Simulation summary

Pb$_{2}$ReO$_{4}$F$_{3}$ (No. 9) / DFT-HSE06 / calculated energy gap: 4.6 eV
LiFePdF$_{6}$ (No. 102) / DFT-r2SCAN / volumetric mass density: 4.41 g/cm3 / cohesion energy: 4.08 eV per atom